According to DLPNO-CCSD(T)/CBS//B3LYP-D4 plus ωB97M-V/SMD solvation with no outer waters, the displacement of one H2O from [Ru(H2O)6]²⁺(aq) by CH2N5⁻(aq) to form [Ru(CH2N5)(H2O)5]⁺(aq) (ligand, in any protonation state: 5-aminotetrazolate) (remark: the same calculation in ωB97M-V/SMD missed its lab check; the method's mean absolute error on like measurements is 9.5 log units) has a decadic logarithm of the complexation constant at 25 °C of 13.3. At the ωB97M-V/SMD//B3LYP-D4 with 12 explicit outer waters level, the aqueous equilibrium [YF4(H2O)3]⁻ + F⁻ ⇌ [YF5(H2O)]²⁻ + 2 H2O (remark: this method missed its lab check; the method's mean absolute error on like measurements is 1.8 log units) shows a decadic logarithm of the complexation constant at 25 °C of -2.4 and a standard Gibbs free energy change for the reaction at 25 °C of 13.6 kJ mol⁻¹. At the DLPNO-CCSD(T)/CBS//B3LYP-D4 plus ωB97M-V/SMD solvation with no outer waters level, Cu(H2O)4+ + CH4N2S = Cu(CH4N2S)(H2O)3+ + H2O (aqueous) (ligand, in any protonation state: thiourea) (remark: the same calculation in ωB97M-V/SMD missed its lab check; the method's mean absolute error on like measurements is 9.5 log units) shows a decadic logarithm of the complexation constant at 25 °C of 8.2. At the DLPNO-CCSD(T)/CBS//B3LYP-D4 plus ωB97M-V/SMD solvation with no outer waters level, the aqueous-phase complex formation equilibrium [Ga(H2O)6]³⁺ + H2NSO3⁻ ⇄ [Ga(H2NSO3)(H2O)5]²⁺ + H2O (ligand, in any protonation state: sulfamate) (remark: the same calculation in ωB97M-V/SMD missed its lab check; the method's mean absolute error on like measurements is 9.5 log units) shows a decadic logarithm of the complexation constant at 25 °C of 4.6. At the r²SCAN-D4/SMD//B3LYP-D4 with 12 explicit outer waters level, the aqueous equilibrium [Mn(H2O)6]²⁺ + CH2N5⁻ ⇌ [Mn(CH2N5)(H2O)5]⁺ + H2O (ligand, in any protonation state: 5-aminotetrazolate) (remark: the same calculation in ωB97M-V/SMD missed its lab check; the method's mean absolute error on like measurements is 1.9 log units) shows a decadic logarithm of the complexation constant at 25 °C of 3.2. According to ωB97M-V/SMD//B3LYP-D4 with 12 explicit outer waters plus a DLPNO-CCSD(T) correction found without them, the aqueous-phase complex formation equilibrium [Ga(H2O)6]³⁺ + HS⁻ ⇄ [Ga(HS)(H2O)5]²⁺ + H2O (ligand, in any protonation state: sulfide) (remark: the same calculation in ωB97M-V/SMD missed its lab check; the method's mean absolute error on like measurements is 2.3 log units) has a decadic logarithm of the complexation constant at 25 °C of 7.4. At the PBE0-D3(BJ)/SMD//B3LYP-D4 with 12 explicit outer waters level, [Ru(NH3)5(H2O)]^3+ + NH3 <=> [Ru(NH3)6]^3+ + H2O (aqueous) (remark: the same calculation in ωB97M-V/SMD missed its lab check; the method's mean absolute error on like measurements is 2.2 log units) shows a decadic logarithm of the complexation constant at 25 °C of 6.3. According to ωB97M-V/C-PCM//B3LYP-D4 with no outer waters, the aqueous equilibrium [SnF3(H2O)3]⁺ + F⁻ ⇌ [SnF4(H2O)2] + H2O (remark: the same calculation in ωB97M-V/SMD missed its lab check) has a decadic logarithm of the complexation constant at 25 °C of 28.2. At the ωB97M-V/SMD//B3LYP-D4 with no outer waters level, the aqueous-phase complex formation equilibrium [Ce(H2O)8]³⁺ + C2H4NO2⁻ ⇄ [Ce(C2H4NO2)(H2O)7]²⁺ + H2O (ligand, in any protonation state: glycinate) (remark: this method missed its lab check; the method's mean absolute error on like measurements is 8.1 log units) shows a decadic logarithm of the complexation constant at 25 °C of 8.0 and a standard Gibbs free energy change for the reaction at 25 °C of -45.9 kJ mol⁻¹. At the PBE0-D3(BJ)/SMD//B3LYP-D4 with no outer waters level, the aqueous equilibrium [Cr(H2O)6]³⁺ + C3H3N2⁻ ⇌ [Cr(C3H4N2)(OH)(H2O)4]²⁺ + H2O (ligand, in any protonation state: pyrazole) (remark: the same calculation in ωB97M-V/SMD missed its lab check; the method's mean absolute error on like measurements is 8.8 log units) shows a decadic logarithm of the complexation constant at 25 °C of 29.3. At the r²SCAN-D4/SMD//B3LYP-D4 with no outer waters level, the aqueous equilibrium [La(H2O)9]³⁺ + NH2OH ⇌ [La(NH2OH)(H2O)7]³⁺ + 2 H2O (ligand, in any protonation state: hydroxylamine) (remark: the same calculation in ωB97M-V/SMD missed its lab check; the method's mean absolute error on like measurements is 8.8 log units) shows a decadic logarithm of the complexation constant at 25 °C of -1.4. At the ωB97M-V/C-PCM//B3LYP-D4 with no outer waters level, Cu(H2O)4+ + C6H4NO2- = Cu(C6H4NO2)(H2O) + 3 H2O (in aqueous solution) (ligand, in any protonation state: picolinate) (remark: the same calculation in ωB97M-V/SMD missed its lab check; a structure keeps a stray imaginary mode) shows a decadic logarithm of the complexation constant at 25 °C of 12.7. According to r²SCAN-D4/SMD//B3LYP-D4 with no outer waters, the conversion of aqueous [Cu(H2O)6]²⁺ to [Cu(C2H3O3)(H2O)4]⁺ with uptake of one C2H3O3⁻ and loss of 2 H2O (ligand, in any protonation state: glycolate) (remark: the same calculation in ωB97M-V/SMD missed its lab check; the method's mean absolute error on like measurements is 8.8 log units) has a decadic logarithm of the complexation constant at 25 °C of 9.4. At the ωB97M-V/SMD//B3LYP-D4 with no outer waters level, the aqueous equilibrium [Ag(H2O)5]⁺ + CN⁻ ⇌ [Ag(CN)(H2O)2] + 3 H2O (ligand, in any protonation state: cyanide) (remark: this method missed its lab check; the method's mean absolute error on like measurements is 8.1 log units; a structure keeps a stray imaginary mode) shows a decadic logarithm of the complexation constant at 25 °C of 17.9 and a standard Gibbs free energy change for the reaction at 25 °C of -102.0 kJ mol⁻¹. At the PBE0-D3(BJ)/SMD//B3LYP-D4 with no outer waters level, C6H5N3 binding to [Pt(H2O)4]²⁺ in water (giving [Pt(C6H5N3)(H2O)3]²⁺ + H2O) (ligand, in any protonation state: benzotriazole) (remark: the same calculation in ωB97M-V/SMD missed its lab check; the method's mean absolute error on like measurements is 8.8 log units) shows a decadic logarithm of the complexation constant at 25 °C of 12.7. At the ωB97M-V/SMD//B3LYP-D4 with no outer waters level, the reaction [Al(H2O)6]³⁺ + C3H5O3⁻ ⇌ [Al(C3H5O3)(H2O)4]²⁺ + 2 H2O in aqueous solution (ligand, in any protonation state: L-lactate) (remark: this method missed its lab check; the method's mean absolute error on like measurements is 8.1 log units) shows a decadic logarithm of the complexation constant at 25 °C of 12.4 and a standard Gibbs free energy change for the reaction at 25 °C of -71.0 kJ mol⁻¹. According to PBE0-D3(BJ)/SMD//B3LYP-D4 with 12 explicit outer waters, the reaction [In(H2O)6]³⁺ + C5H7O2⁻ ⇌ [In(C5H7O2)(H2O)4]²⁺ + 2 H2O in aqueous solution (ligand, in any protonation state: acetylacetonate) (remark: the same calculation in ωB97M-V/SMD missed its lab check; the method's mean absolute error on like measurements is 2.2 log units) has a decadic logarithm of the complexation constant at 25 °C of 12.5. According to r²SCAN-D4/SMD//B3LYP-D4 with 12 explicit outer waters, the aqueous equilibrium [Ru(H2O)6]³⁺ + C8H4O4²⁻ ⇌ [Ru(C8H5O4)(OH)(H2O)4]⁺ + H2O (ligand, in any protonation state: phthalate) (remark: the same calculation in ωB97M-V/SMD missed its lab check; the method's mean absolute error on like measurements is 1.9 log units) has a decadic logarithm of the complexation constant at 25 °C of 9.0. According to LC-ωPBE-D3(BJ)/SMD//B3LYP-D4 with no outer waters, the binding of C2H2O2S²⁻ to [Cu(H2O)4]⁺ in water to give [Cu(C2H2O2S)(H2O)2]⁻ and 2 H2O (ligand, in any protonation state: thioglycolate) (remark: the same calculation in ωB97M-V/SMD missed its lab check; the method's mean absolute error on like measurements is 8.8 log units) has a decadic logarithm of the complexation constant at 25 °C of 23.8. According to r²SCAN-D4/SMD//B3LYP-D4 with 12 explicit outer waters, Cu(H2O)4+ + C2H4NO2- = Cu(C2H4NO2)(H2O) + 3 H2O (in aqueous solution) (ligand, in any protonation state: glycinate) (remark: the same calculation in ωB97M-V/SMD missed its lab check; the method's mean absolute error on like measurements is 1.9 log units) has a decadic logarithm of the complexation constant at 25 °C of 7.0. According to LC-ωPBE-D3(BJ)/SMD//B3LYP-D4 with no outer waters, the displacement of H2O from neutral [MnF3(H2O)3] by F⁻ in water to give the [MnF4(H2O)2]⁻ anion (remark: the same calculation in ωB97M-V/SMD missed its lab check; the method's mean absolute error on like measurements is 8.8 log units) has a decadic logarithm of the complexation constant at 25 °C of 14.5. At the r²SCAN-D4/SMD//B3LYP-D4 with 12 explicit outer waters level, the aqueous reaction of [Ag(H2O)4]⁺ with C3H4N2 to form [Ag(C3H4N2)(H2O)2]⁺ and 2 H2O (ligand, in any protonation state: imidazole) (remark: the same calculation in ωB97M-V/SMD missed its lab check; the method's mean absolute error on like measurements is 1.9 log units) shows a decadic logarithm of the complexation constant at 25 °C of 3.2. At the ωB97M-V/C-PCM//B3LYP-D4 with no outer waters level, the aqueous equilibrium [Cu(H2O)6]²⁺ + C3H6NO2⁻ ⇌ [Cu(C3H6NO2)(H2O)4]⁺ + 2 H2O (ligand, in any protonation state: β-alaninate) (remark: the same calculation in ωB97M-V/SMD missed its lab check) shows a decadic logarithm of the complexation constant at 25 °C of 23.6. According to r²SCAN-D4/SMD//B3LYP-D4 with no outer waters, the reaction [In(NO3)2(H2O)4]⁺ + NO3⁻ ⇌ [In(NO3)3(H2O)3] + H2O in water (ligand, in any protonation state: nitrate) (remark: the same calculation in ωB97M-V/SMD missed its lab check; the method's mean absolute error on like measurements is 8.8 log units) has a decadic logarithm of the complexation constant at 25 °C of 2.9.